When a gain peak (mostly the C-H stretch of CH3 bonded to N; the higher in wavenumber of 2 such) in the infrared difference spectrum (after less before, reacting groups only, field normal to the surface, 20 cm-1 line width) of the step Ge-H* + SiMe3(NMe2) → Ge-NMe2* + SiHMe3 on Ge(100)-(2×1):H with one H bonded to each Ge of every dimer (cell area 1.3 nm²) is calculated with r2SCAN+rVV10 (remark: not checked against measurements; this method's intensities are noisy on Si and Ge, and weak ones by twofold or more; the product may have lower forms), the increase in infrared intensity per cell (equivalent single line of the same height) is 24 km/mol. When polar orthorhombic (Pca21) Hf0.5Zr0.5O2 with La on 12.5% of the cation sites, Si on 6.25% of the cation sites and compensating vacancies on 3.12% of the O sites (stress-free, one quasi-random Hf13Zr13La4Si2O62 cell, single domain, axis 1 the long one and 3 along the polarization as counted from fluorite) is calculated with r²SCAN (remark: not checked against measurements; the polar phase is strongly distorted), the piezoelectric modulus d<sub>31</sub> is -3.8 pm/V, the piezoelectric modulus d<sub>32</sub> is -3.1 pm/V, the piezoelectric modulus d<sub>15</sub> is -2.7 pm/V and the piezoelectric modulus d<sub>24</sub> is 8.5 pm/V. When one triplet O2 molecule in glassy SiO<sub>2</sub> of low density (at the transition state in the bottleneck of one cell, centered 3.41 Å from the nearest atom of the unperturbed glass, shortest contact O···O 3.04 Å) is calculated with r2SCAN+rVV10 (remark: the glass is a bond-switching model; the search can miss sites where the gas takes an electron or reacts; the top is approximate, as no saddle converged), the maximum guest harmonic frequency in the frozen-host approximation is 1640 cm^-1, the guest harm. vib. freq. (2nd highest, glass fixed) is 50 cm^-1 and the 3rd highest harmonic frequency of the guest (host atoms fixed) is 40 cm^-1. When the formation of CCH<sub>2</sub>CHC* and CCHCHC* from CCHCH<sub>2</sub>CCCHCHC* on ruthenium (0001) precovered with CN at an areal density of 2.0 × 10¹⁴ cm⁻² (surface cell area 1.02 nm²) is calculated with RPBE//rev-vdW-DF2 (remark: close to its periodic image, so may depend on the cell's size), the E<sub>a</sub> from the adsorbed reactant is 0.89 eV, the reverse E<sub>a</sub> relative to isolated adsorbed products is 1.40 eV and the transition-state energy relative to that on the clean surface, both referenced to the gas phase is 0.20 eV. When Pt2Mo-type VNi<sub>2</sub> [Immm] (r2SCAN-relaxed structure, a < b < c) is calculated with r²SCAN, the a-axis ρ₀λ figure of merit in the constant-mean-free-path approximation is 4.22 ×10⁻¹⁶ Ω m², the product of bulk resistivity and electron mean free path for current along b, with constant mean free path is 6.59 ×10⁻¹⁶ Ω m², the (ρ₀λ)_c, constant mean free path is 19.7 ×10⁻¹⁶ Ω m² and the ratio λ/⟨σ⟩ of mean free path to direction-averaged conductivity (constant λ) is 6.83 ×10⁻¹⁶ Ω m². We ran r²SCAN on an In atom (bonded to 5 O at 2.07 to 2.20 Å) in non-crystalline In–Ga–Zn oxide with [In]:[Ga]:[Zn] = 5:1:6 (defect-free quenched configuration #2) (remark: such values missed their lab check, which had only other elements; a learned potential made the glass) and found that its ¹¹⁵In NMR quadrupolar coupling parameter C_Q is 210 MHz and its quadrupolar asymmetry parameter η<sub>Q</sub> is 0.53. When P trapped at a vacancy in Mo [Im-3m] (P next to 14 Mo, including the vacancy's formation, P taken from P2 gas) is calculated with r²SCAN (remark: not checked against measurements), the heat of solution without zero-point correction is -0.90 eV and the heat of solution with zero-point correction is -0.89 eV. We ran r²SCAN on an O atom (bonded to 2 In, 1 Ga and 1 Zn; 2.89 Å from the defect) at interstitial H (charge -1; as H on metal; nearest metals Zn at 1.7 Å, In at 1.9 Å, Zn at 2.6 Å, Ga at 2.8 Å and Ga at 3.0 Å) in amorphous phase of InGaZnO<sub>4</sub> (270 K/ps quench) (remark: such values missed their lab check; a learned potential made the glass; usually not the lowest form at this charge; the sign means little, as η is near 1) and found that its ¹⁷O quadrupolar coupling constant C_Q is -2.86 MHz and its quadrupolar asymmetry parameter η<sub>Q</sub> is 0.96. When gaseous GaCl(NEt2) (name: chloro(diethylamido)gallium) is calculated with ωB97X-D3(BJ), the Ga Hirshfeld charge is 0.36 e, the Cl Hirshfeld charge is -0.25 e, the net charge on the diethylamido moiety from Hirshfeld population analysis is -0.12 e, the Hirshfeld spin population ρ<sub>spin</sub>(Ga) is 0.72, the Hirshfeld spin population ρ<sub>spin</sub>(Cl) is 0.13 and the net Hirshfeld spin of the N(C2H5)2 fragment is 0.15. When one CO molecule in amorphous SiN:H containing 20 at.% hydrogen (modeled as Si<sub>44</sub>N<sub>62</sub>H<sub>26</sub>) (saddle point at one simulation cell's bottleneck, Si6N6 ring, centered 0.84 Å from the closest atom of the pristine glass, closest contact C···H = 1.89 Å) is calculated with r2SCAN+rVV10 (remark: the glass is a bond-switching model; for the intact gas, which may also react with the glass), the net charge of the molecule from Bader analysis is -0.28 e, the intramolecular bond length is 1.163 Å, the max. atomic displ. (host atoms) is 1.24 Å and the strain energy of the glass network is 1.53 eV. We ran HSE06+D3(BJ) on a Se vacancy with added O near the interface of amorphous HfO2 on monolayer WSe2 (1L-WSe<sub>2</sub> side of interface 1, defect-interface separation 1.6 Å) (remark: one site in one model; not checked against measurements) and found that its binding energy E<sub>b</sub> referenced to an isolated O atom, positive for a bound state, with the defect charge unchanged at 0 is 7.22 eV, its binding energy E<sub>b</sub> referenced to an isolated O atom, positive for a bound state, with the defect charge unchanged at -2 is 5.97 eV, its binding energy (positive if bound) relative to a free O atom (Fermi level at the VBM of monolayer WSe2) is 7.22 eV, its binding energy (positive if bound) relative to a free O atom (Fermi level at mid-gap of monolayer WSe2) is 7.22 eV and its binding energy (positive if bound) relative to a free O atom (Fermi level at the CBM of monolayer WSe2) is 6.50 eV. When gaseous AlCl(OMe)⁻ (singlet, anion of: chloro(methoxo)aluminium) is calculated with ωB97X-D3(BJ), the ZPVE is 1.153 eV, the lowest normal-mode frequency (harmonic) is 64 cm^-1 and the maximum harmonic vibrational wavenumber is 3054 cm^-1. We ran B3LYP-D4/C-PCM on the intermediate in the aqueous cleavage of the B-O bond of B(OH)2-OB(OH)2 (a cluster model of B2O3) by HF2⁻ (3 further explicit waters, etchant at 1 mol/L, associative path; at this point: adduct) and found that its B–O(leaving group) distance is 1.464 Å, its new-bond length d(B–F) is 1.478 Å and its angle of the new bond relative to the bond to the leaving group is 108 degrees. When the reaction N-H* + HfCpCl3 → N-Hf(C5H5)Cl2* + HCl (HfCpCl3 = trichloro(cyclopentadienyl)hafnium) at a full inhibitor layer of acetylacetone (enol) (bound by Hacac + NH2* → C5H7O2* + NH3; 3.4 per nm²), less one molecule per cell, on amorphous Si<sub>3</sub>N<sub>4</sub> with surface densities of 4.3 NH<sub>2</sub> and 4.3 NH per nm² (A = 1.16 nm², P = 10 Pa) is calculated with transition-state theory on ωB97M-V//r2SCAN+rVV10 (remark: not checked against measurements; from a constrained structure, not a true saddle; its edge-sharing tetrahedra may be unusually reactive; one patch of a glass that a learned potential made; the separated products may be too high; the slab has a lower form; with estimated vibrations), the log10 of net reaction events per site per second at 150 °C, disregarding competing reactions is -16.4, the log10 of net reaction events per site per second at 250 °C, disregarding competing reactions is -14.0 and the log10 of net reaction events per site per second at 350 °C, disregarding competing reactions is -12.4. When a Va<sub>Si</sub> center in Hf<sub>2</sub>Si [I4/mcm] is calculated with PBEsol + dilute-defect thermodynamics (remark: not checked against measurements), the low-temperature effective formation energy at exact stoichiometry is 2.58 eV. We ran transition-state theory with Eckart tunneling on r2SCAN-D4//ωB97X-D3(BJ) on the gas-phase ligand exchange IrH(CO)4 + Al(CH3)3 → Ir(CH3)(CO)4 + AlH(CH3)2 (remark: not checked against measurements) and found that its log10 k at 100 °C (high-pressure limit, k in cm³ molecule⁻¹ s⁻¹) is -39.5, its log10 k at 200 °C (high-pressure limit, k in cm³ molecule⁻¹ s⁻¹) is -34.3, its log10 k at 300 °C (high-pressure limit, k in cm³ molecule⁻¹ s⁻¹) is -30.8 and its log10 k at 400 °C (high-pressure limit, k in cm³ molecule⁻¹ s⁻¹) is -28.4.